First-principles data

amorphous InGaZnO4 surface with OH at an areal density of 6.9 nm⁻², C atom (in C8H19N2Ta; bonded to 3 H and C; one of 5 alike) of the adsorbed product of the step O-H* + O-Ta(NtBu)(NEt2)2* → (O)2Ta(NtBu)(NEt2)* + HNEt2 (earlier: Ta(NtBu)(NEt2)3 binds at O-H and loses NEt2 as HNEt2), adsorbed at an areal density of 0.86/nm²
functional: PBEsol ΔSCF on r²SCAN+rVV10 geometries
remark: not checked against measurements; one small patch, and a learned potential made the glass; the surface is metastable, as it has a lower form; the product may have lower forms
core-level C 1s binding-energy shift (relative to C bonded to 3 H and C in gaseous Ta(NtBu)(NEt2)3, C-C 1.53 Å): -0.85 eV

bare, unpassivated (-111) surface of the monoclinic polymorph of HfO2, C atom (bonded to O and Co, and to O of the surface) of intact adsorbed CoCp(CO)2, adsorbed at an areal density of 0.76/nm²
functional: r²SCAN ΔSCF on r²SCAN+rVV10 geometries
remark: not checked against measurements; less sure, as electrons probably drifted into a level that the hole pulls down
core-level C 1s binding-energy shift (relative to C bonded to O and Co in gaseous CoCp(CO)2): -0.71 eV
final-state (screening) part of the C 1s shift (relative to C bonded to O and Co in gaseous CoCp(CO)2): -1.65 eV

amorphous SiO2 surface with OH at an areal density of 4.1 nm⁻², C atom (in a molecule with no bond to the surface; bonded to H, 2 C and Ru; one of 4 alike) of intact adsorbed tricarbonyl(1,3-cyclohexadiene)ruthenium, adsorbed at an areal density of 0.69/nm²
functional: r²SCAN ΔSCF on r²SCAN+rVV10 geometries
remark: not checked against measurements; one small patch, and a learned potential made the glass; the surface is metastable, as it has a lower form
core-level C 1s binding-energy shift (relative to C bonded to H, 2 C and Ru in gaseous Ru(chd)(CO)3, a mean over 4 such atoms): -0.73 eV
initial-state part of the C 1s shift (relative to C bonded to H, 2 C and Ru in gaseous Ru(chd)(CO)3, a mean over 4 such atoms): 0.05 eV
final-state (screening) part of the C 1s shift (relative to C bonded to H, 2 C and Ru in gaseous Ru(chd)(CO)3, a mean over 4 such atoms): -0.78 eV

bare β-Si3N4(10-10), C atom (in C5H7O2; bonded to H and 2 C) of reacted acetylacetone (enol) (split into C5H7O2 (on Si) and H (on N)), coverage 0.76 per nm²
functional: r²SCAN ΔSCF on r²SCAN+rVV10 geometries
remark: not checked against measurements; other products may be lower; less sure, as electrons probably drifted into a level that the hole pulls down
C 1s XPS chemical shift vs. C bonded to H and 2 C in the free acetylacetone (Hacac) molecule: 0.51 eV
final-state (screening) part of the C 1s shift (relative to C bonded to H and 2 C in gaseous Hacac): -1.89 eV

hydroxylated monoclinic ZrO2(-111), with 4.5 bridging OH per nm², C atom (bonded to 2 H and 2 C; one of 2 alike) of intact adsorbed BuOH, coverage 0.75 per nm²
functional: PBEsol ΔSCF on r²SCAN+rVV10 geometries
remark: not checked against measurements; a bond of the surface opens
core-level C 1s binding-energy shift (relative to C bonded to 2 H and 2 C in gaseous BuOH, a mean over 2 such atoms): -0.53 eV

amorphous Al2O3 surface with OH at an areal density of 7.2 nm⁻², C atom (in C12H33HfN4; bonded to 3 H and N; one of 4 alike) of reacted Hf(NEtMe)4 (turned into C12H33HfN4 (with H from the slab, on O)), adsorbed at an areal density of 0.45/nm²
functional: HSE06 ΔSCF on r²SCAN+rVV10 geometries
remark: not checked against measurements; one small patch, and a learned potential made the glass; the surface is metastable, as it has a lower form; other products may be lower
core-level shift of C 1s, referenced to C bonded to 3 H and N in isolated Hf(NEtMe)4, mean of 4 such atoms: -0.15 eV

bare Rh(111), C atom (bonded to H and 2 C, and to Rh of the surface; one of 4 alike) of intact adsorbed benzotriazole, coverage 1.01 per nm²
functional: RPBE ΔSCF on r²SCAN+rVV10 geometries
remark: not checked against measurements
core-level C 1s binding-energy shift (relative to C bonded to H and 2 C in gaseous benzotriazole, a mean over 4 such atoms, after adding the adsorbate-free surface's work function): -1.15 eV

bare AlN(10-10) surface, C atom (in C8H24N4Ta; bonded to 3 H and N; C-N 1.48 Å; one of 6 alike) of reacted Ta(NMe2)5 (split into C8H24N4Ta (on Al and N) and C2H6N (on Al)), adsorbed at an areal density of 0.59/nm²
functional: HSE06 ΔSCF on r²SCAN+rVV10 geometries
remark: not checked against measurements; other products may be lower
C 1s core-level shift referenced to C with 3 H neighbours and one N neighbour in Ta(NMe2)5 vapour: 0.54 eV

Ge(100)-(2×1), with one H on each dimer atom, C atom (in CH3; bonded to 3 H, and to Ge of the surface) of reacted GaMe3 (split into C2H6Ga (on Ge) and CH3 (on Ge)), coverage 0.78 per nm²
functional: HSE06 ΔSCF on r²SCAN+rVV10 geometries
remark: not checked against measurements; other products may be lower
shift in carbon 1s binding energy from that of carbon bonded to 3 H and Ga in trimethylgallium vapour: -0.56 eV

bare Cu2O(111), C atom (in C2H5Zn; bonded to 3 H and C, and to Cu of the surface) of reacted ZnEt2 (split into C2H5Zn (on Cu and O) and C2H5O (with O from the slab, with no bond to the surface)), coverage 0.81 per nm²
functional: PBEsol ΔSCF on r²SCAN+rVV10 geometries
remark: not checked against measurements; another termination may be more stable; the surface is metastable, as it has a lower form; includes a rearrangement of the slab; other products may be lower
C 1s core-level shift (CLS) relative to C bonded to 3 H and C in gas-phase ZnEt2: -0.19 eV

hydroxyl-covered anatase TiO2(001) with a terminal OH density of 4.7 × 10¹⁴ cm⁻², C atom (in C6H15O3Ti; bonded to 3 H and C; one of 4 alike) of the adsorbed product of the step O-Ti(OiPr)3* + H2O → O-Ti(OH)(OiPr)2* + iPrOH (earlier: Ti(OiPr)4 binds at O-H and loses OiPr as iPrOH), adsorbed at an areal density of 0.78/nm²
functional: HSE06 ΔSCF on r²SCAN+rVV10 geometries
remark: not checked against measurements; the real surface's full reconstruction is left out; the product may have lower forms
core-level C 1s binding-energy shift (relative to C bonded to 3 H and C in gaseous Ti(OiPr)4): -0.18 eV

uncovered (110) face of tungsten, C atom (in CH3; bonded to 3 H, and to 3 W of the surface) of reacted Pt(MeCp)Me3 (split into C8H13Pt (on W) and CH3 (on W)), adsorbed at an areal density of 0.88/nm²
functional: RPBE ΔSCF on r²SCAN+rVV10 geometries
remark: not checked against measurements; other products may be lower
C 1s binding energy plus the adsorbate-free surface's work function, minus the 1s binding energy of C bonded to 3 H and Pt in gas-phase Pt(MeCp)Me3: -0.38 eV

distorted, bare (100) slab of cubic TaN, C atom (bonded to H and 2 C; one of 2 alike) of intact adsorbed CoCp2, adsorbed at an areal density of 0.65/nm²
functional: r²SCAN ΔSCF on r²SCAN+rVV10 geometries
remark: not checked against measurements; the thin slab distorts; the surface is metastable, as it has a lower form; partly dissociated, with a bond stretched by over 18%; the slab is probably too thin, so it may be 0.4 eV off
EB(C 1s) + Φ(adsorbate-free surface) − EB(C 1s of C bonded to 4 H in gas-phase CH4): -3.03 eV
carbon 1s chemical shift (initial-state part, relative to carbon bonded to 4 H in CH4 vapour, after adding the work function of the surface without adsorbates): 0.94 eV
final-state (FS) term of the C 1s CLS (ref. C bound to 4 H in CH4 gas, adsorbate-free surface WF added): -3.97 eV

(100)-oriented Si0.5Ge0.5 in the 2×1 dimer reconstruction with one chemisorbed H at every dimer atom, C atom (in C4H9O; bonded to O and 3 C) of reacted tBuOH (split into C4H9O (on Si) and H (on Ge)), adsorbed at an areal density of 0.82/nm²
functional: PBEsol ΔSCF on r²SCAN+rVV10 geometries
remark: not checked against measurements; one random arrangement of the alloy; other products may be lower
core-level C 1s binding-energy shift (relative to C bonded to O and 3 C in gaseous tBuOH): -0.92 eV

bare NiSi(010), in the setting Pnma, whose b is the shortest axis, C atom (bonded to H and 2 C; one of 2 alike) of adsorbed MgCp2 (with a ligand detached from its metal), coverage 0.89 per nm²
functional: r²SCAN ΔSCF on r²SCAN+rVV10 geometries
remark: not checked against measurements; the thin slab distorts; the surface is metastable, as it has a lower form; partly dissociated, with a bond stretched by over 18%; at best metastable, as a reacted form is lower
core-level C 1s binding-energy shift (relative to C bonded to H, 2 C and Mg in gaseous MgCp2, after adding the adsorbate-free surface's work function): -0.85 eV
initial-state part of the C 1s shift (relative to C bonded to H, 2 C and Mg in gaseous MgCp2, after adding the adsorbate-free surface's work function): 1.57 eV
final-state (screening) part of the C 1s shift (relative to C bonded to H, 2 C and Mg in gaseous MgCp2, after adding the adsorbate-free surface's work function): -2.42 eV

4H-SiC substrate with its polar faces covered by nitrided SiO2, C atom (bonded to 3 Si at 1.80 to 1.85 Å; 1.6 Å from the defect's centre; 0.9 Å into the 4H-SiC from the interface at the C face (000-1) of 4H-SiC) at interstitial H (charge -1; 0.5 Å into the amorphous SiO2 from the interface at the C face (000-1) of 4H-SiC) in a stack
functional: r²SCAN ΔSCF on HSE06 geometries
remark: atoms' shifts narrowly missed their lab check; one small model of the interface; its carriers may lie in a trap of the stack's own; the H stays a proton, with its electrons on the stack's own atoms
C 1s XPS peak shift toward higher binding energy relative to the mean line inside defect-free 4H-SiC: -1.44 eV

bare In0.5Ga0.5As(110) surface, C atom (bonded to 3 H and C) of intact adsorbed EtSH, adsorbed at an areal density of 0.69/nm²
functional: PBEsol ΔSCF on r²SCAN+rVV10 geometries
remark: not checked against measurements; the alloy is an ordered stand-in
C 1s core-electron binding energy shift (ΔCEBE) from C bonded to 3 H and C in an isolated EtSH molecule: -0.77 eV

bare TiN(100) surface, C atom (in C5H2F5O2; bonded to 2 C and O; one of 2 alike) of reacted hexafluoroacetylacetone (enol) (split into C5H2F5O2 (on Ti) and F (on Ti)), adsorbed at an areal density of 0.86/nm²
functional: RPBE ΔSCF on r²SCAN+rVV10 geometries
remark: not checked against measurements; other products may be lower
core-level C 1s binding-energy shift (relative to C bonded to O and 2 C in gaseous Hhfac, a mean over 2 such atoms, after adding the adsorbate-free surface's work function): -4.56 eV

gaseous isopropylamine (iPrNH2), C atom (bonded to H, N and 2 C), in the isolated-molecule limit
functional: CCSD(T) with a fixed core hole on r²SCAN+rVV10 geometries
C 1s CLS relative to C coordinated to 4 H in an isolated CH4 molecule: 0.55 eV

uncovered (110) face of tantalum, C atom (bonded to H and 2 C, and to 2 Ta of the surface; one of 5 alike) of intact adsorbed aniline, adsorbed at an areal density of 0.81/nm²
functional: PBEsol ΔSCF on r²SCAN+rVV10 geometries
remark: not checked against measurements
core-level C 1s binding-energy shift (relative to C bonded to H and 2 C in gaseous aniline, a mean over 5 such atoms, after adding the adsorbate-free surface's work function): 0.14 eV

uncovered (110) face of copper, C atom (in C2H6Al; bonded to 3 H and Al, and to Cu of the surface) of the adsorbed product of the step AlMe3 → AlMe2* + Me*, adsorbed at an areal density of 0.93/nm²
functional: r²SCAN ΔSCF on r²SCAN+rVV10 geometries
remark: not checked against measurements; the product may have lower forms
ΔBE(C 1s) vs. C bonded to 3 H and Al in AlMe3(g) (adsorbate-free surface work function added): -1.30 eV
initial-state part of the C 1s shift (relative to C bonded to 3 H and Al in gaseous AlMe3, after adding the adsorbate-free surface's work function): 1.43 eV
final-state (screening) part of the C 1s shift (relative to C bonded to 3 H and Al in gaseous AlMe3, after adding the adsorbate-free surface's work function): -2.73 eV

bare NiAl(110) surface, C atom (bonded to 2 C and O) of intact adsorbed phenol, adsorbed at an areal density of 1.08/nm²
functional: r²SCAN ΔSCF on r²SCAN+rVV10 geometries
remark: not checked against measurements
core-level C 1s binding-energy shift (relative to C bonded to O and 2 C in gaseous phenol, after adding the adsorbate-free surface's work function): -0.86 eV
initial-state part of the C 1s shift (relative to C bonded to O and 2 C in gaseous phenol, after adding the adsorbate-free surface's work function): 1.32 eV
final-state (screening) part of the C 1s shift (relative to C bonded to O and 2 C in gaseous phenol, after adding the adsorbate-free surface's work function): -2.18 eV

uncovered (110) face of molybdenum, C atom (bonded to H, 2 C and Pt, and to Mo of the surface) of intact adsorbed Pt(MeCp)Me3, adsorbed at an areal density of 0.89/nm²
functional: r²SCAN ΔSCF on r²SCAN+rVV10 geometries
remark: not checked against measurements; partly dissociated, with a bond stretched by over 18%
core-level C 1s binding-energy shift (relative to C bonded to H, 2 C and Pt in gaseous Pt(MeCp)Me3, 1.41, 1.43 and 2.33 Å from its heavy neighbours, after adding the adsorbate-free surface's work function): -1.25 eV
initial-state part of the C 1s shift (relative to C bonded to H, 2 C and Pt in gaseous Pt(MeCp)Me3, 1.41, 1.43 and 2.33 Å from its heavy neighbours, after adding the adsorbate-free surface's work function): 1.21 eV
final-state (screening) part of the C 1s shift (relative to C bonded to H, 2 C and Pt in gaseous Pt(MeCp)Me3, 1.41, 1.43 and 2.33 Å from its heavy neighbours, after adding the adsorbate-free surface's work function): -2.46 eV

hydroxylated wurtzite ZnO(10-10), with 3.0 terminal OH, 3.0 bridging OH and 3.0 H2O per nm², C atom (in C8H25HfN4; bonded to 3 H and N; one of 8 alike) of reacted Hf(NMe2)4 (turned into C8H25HfN4 (with H from the slab, on O)), coverage 0.75 per nm²
functional: HSE06 ΔSCF on r²SCAN+rVV10 geometries
remark: not checked against measurements; other products may be lower
C 1s binding-energy shift relative to gas-phase Hf(NMe2)4 (C bonded to 3 H and N), averaged over 8 atoms of this kind: -0.51 eV

clean (001) face of TiSi2 in the C54 structure, C atom (bonded to N and 3 C) of intact adsorbed Ta(NtBu)(NEt2)3, adsorbed at an areal density of 0.64/nm²
functional: PBEsol ΔSCF on r²SCAN+rVV10 geometries
remark: not checked against measurements; the thin slab distorts; the surface is metastable, as it has a lower form; partly dissociated, with a bond stretched by over 18%; at best metastable, as a reacted form is lower; a bond of the surface opens
core-level C 1s binding-energy shift (relative to C bonded to N and 3 C in gaseous Ta(NtBu)(NEt2)3, after adding the adsorbate-free surface's work function): -0.47 eV

bare β-Ga2O3 (010) surface, C atom (in CH3; bonded to 3 H, and to Ga of the surface) of reacted AlMe2(OiPr) (split into C4H10AlO (on Ga and O) and CH3 (on Ga)), adsorbed at an areal density of 0.73/nm²
functional: HSE06 ΔSCF on r²SCAN+rVV10 geometries
remark: not checked against measurements; the surface is metastable, as it has a lower form; other products may be lower
C 1s binding energy shift relative to C bonded to 3 H and Al in gas-phase AlMe2(OiPr): -0.08 eV

uncovered (0001) face of cobalt, C atom (in CH2O; bonded to 2 H and O, and to Co of the surface) of the adsorbed product of the step OMe* → H2C=O* + H* (earlier: OMe is adsorbed alone), adsorbed at an areal density of 1.19/nm²
functional: PBEsol ΔSCF on r²SCAN+rVV10 geometries
remark: not checked against measurements; the product may have lower forms
core-level C 1s binding-energy shift (relative to C bonded to 3 H and O in gaseous MeOH, after adding the adsorbate-free surface's work function): -2.69 eV

hydroxylated bixbyite In2O3(111), with 3.4 bridging OH per nm², C atom (in C9H21O3Ti; bonded to 3 H and C; one of 6 alike) of the adsorbed product of the step O-H* + Ti(OiPr)4 → O-Ti(OiPr)3* + iPrOH, coverage 0.56 per nm²
functional: PBEsol ΔSCF on r²SCAN+rVV10 geometries
remark: not checked against measurements; the product may have lower forms
core-level C 1s binding-energy shift (relative to C bonded to 3 H and C in gaseous Ti(OiPr)4): -0.82 eV

hydroxylated hexagonal La2O3(0001) (10.0 OH/nm²), C atom (in C4H12N2Ti; bonded to 3 H and N; one of 4 alike) of the adsorbed product of the step O-H* + O-Ti(NMe2)3* → (O)2Ti(NMe2)2* + HNMe2 (earlier: Ti(NMe2)4 binds at O-H and loses NMe2 as HNMe2), adsorbed at an areal density of 0.83/nm²
functional: PBEsol ΔSCF on r²SCAN+rVV10 geometries
remark: not checked against measurements; one of several forms of this termination; the surface is metastable, as it has a lower form; the product may have lower forms; a little less sure, as it converged slowly
ΔBE(C 1s) referenced to C with 3 H neighbors and one N neighbor in gaseous Ti(NMe2)4, 8-atom average: -1.14 eV

uncovered (111) face of palladium, C atom (in C5MoO5; bonded to O and Mo, and to Pd of the surface; one of 3 alike) of reacted Mo(CO)6 (split into C5MoO5 (on Pd) and CO (on Pd)), adsorbed at an areal density of 0.95/nm²
functional: PBEsol ΔSCF on r²SCAN+rVV10 geometries
remark: not checked against measurements; other products may be lower
C 1s core-level shift (work function of the adsorbate-free surface added) with respect to C bound to O and Mo in gaseous molybdenum hexacarbonyl: -2.57 eV

unpassivated silicon (100) in the p(2×2) tilted-dimer structure, C atom (bonded to 3 F and C; one of 2 alike) of intact adsorbed hexafluoroacetylacetone (enol), adsorbed at an areal density of 0.85/nm²
functional: r²SCAN ΔSCF on r²SCAN+rVV10 geometries
remark: not checked against measurements; less sure, as electrons probably drifted into a level that the hole pulls down
core-level C 1s binding-energy shift relative to C bonded to 3 F and C in gaseous Hhfac, a mean over 2 such atoms: -1.73 eV
final-state (screening) part of the C 1s shift (relative to C bonded to 3 F and C in gaseous Hhfac, a mean over 2 such atoms): -1.39 eV

4H-SiC (P6_3mc), arsenic–chlorine defect pair (AsSi–ClC), 4H polytype, charge +2, on the Si site with 4 C at 1.89 to 1.90 Å and the C site with 4 Si at 1.89 Å, atom: C with 3 Si at 1.88 to 1.91 Å and 1 As at 1.91 Å, 1.9 Å from the defect
functional: r²SCAN ΔSCF
remark: such values missed their lab check
C 1s core-level shift relative to the same site in the perfect crystal: 1.20 eV
ΔEB(C 1s) relative to the perfect-crystal C site average: 1.18 eV
initial-state contribution to the C 1s core-level shift relative to the same site in the perfect crystal: 1.44 eV
screening contribution to the C 1s binding-energy shift with respect to the corresponding site in the pristine crystal: -0.24 eV